Formula  Symmetry  Case  Method  Remark  Result
Nb3CN2  P-6m2  -  DFT (PBEsol)  -  calculated band gap 0.00 eV
Ti6AlInC2  P4/mmm  1 + 1 superlattice  PET-OMAD-S (machine-learned potential)  -  bulk modulus 147 GPa
HfZrTi2O8  C222  -  DFT (PBEsol)  -  volume 12.7 Å³/atom
Cd2MgZnSeTe3  Pmm2  2 + 2 superlattice  DFT (PBE)  -  energy of formation -0.61 eV/atom
AlAg  Pbcm  superlattice, 2/2 stacking  r2SCAN meta-GGA  -  density of states within about 0.4 eV of the Fermi level 0.239 states/eV per atom
WTe2  -  sheet, two layers, parallel, Te over Te  rev-vdW-DF2  -  electron affinity 3.79 eV
In2SeS  -  sheet, two monolayers stacked with a 180° twist, selenium above sulfur  r2SCAN+rVV10  doubtful  ionization energy 6.41 eV
ZrSSe  -  sheet, two monolayers in the same orientation, sulfur above selenium  PBE+D3(BJ)  doubtful  electron affinity 5.32 eV
CaCdAsH  P4/mmm  1 + 1 superlattice  DFT (PBEsol)  doubtful: the cell is unstable against strain in DFT  elastic constant C11 85.26 GPa; elastic constant C12 55.30 GPa; elastic constant C13 26.66 GPa; elastic constant C33 111.7 GPa; elastic constant C44 -39.01 GPa
CaLaBi  Cmm2  superlattice, 2/2 stacking  DFT (PBEsol)  -  mean distance from Ca to its 5 nearest neighbours 3.366 Å
AgCuSn  I4/mmm  -  r2SCAN meta-GGA  -  density of states within about 0.4 eV of the Fermi level 0.317 states/eV per atom
PbBr2  -  sheet, two monolayers in the same orientation, bromine above lead  DFT (PBEsol)  -  electron affinity 4.33 eV
ZrSeTe  -  sheet, 2L, θ = 0°, Te-over-hollow registry  PBE+D3(BJ)  doubtful  electron affinity 5.16 eV
BiTeF  P63mc  -  rSCAN  -  hole mass (harmonic mean over directions) 0.505 m_e
Al2AsP  Pmmn  superlattice, 4/4 stacking  PET-OMAD-S (machine-learned potential)  -  volume 16.9 Å³/atom
Pr2TaSbTe2  P-4m2  superlattice, 1/1 stacking  DFT (PBEsol)  -  largest spin moment on one atom 1.925 μB
BiSbSeTe2  -  sheet  DFT-LDA  doubtful  electron affinity 4.69 eV
MoSSe  -  sheet  PBE+D3(BJ)  -  calculated band gap 1.68 eV
BaSrCd4As4  P-3m1  1 + 1 superlattice  MACE-MPA-0 (machine-learned potential)  -  shear modulus (Hill average) 24.96 GPa; Young's modulus (Hill average) 64.02 GPa; elastic constant C11 91.91 GPa; elastic constant C12 34.48 GPa; elastic constant C13 30.23 GPa; elastic constant C33 72.22 GPa
ScSbSe2Te  -  sheet  DFT-LDA  doubtful: it includes the strain energy of another functional's geometry  energy of formation -0.75 eV/atom
HfTiNb2C2N2  P3m1  superlattice, 2/2 stacking  DFT-LDA  -  density of states within about 0.4 eV of the Fermi level 0.262 states/eV per atom
HfCl4  P2/c  -  HSE06@PBE  -  calculated band gap 5.45 eV
ZrTiBr2  -  sheet  DFT-LDA  doubtful  work function 4.42 eV
TiRu2Al  P4/mmm  -  DFT (PBE)  -  calculated band gap 0.00 eV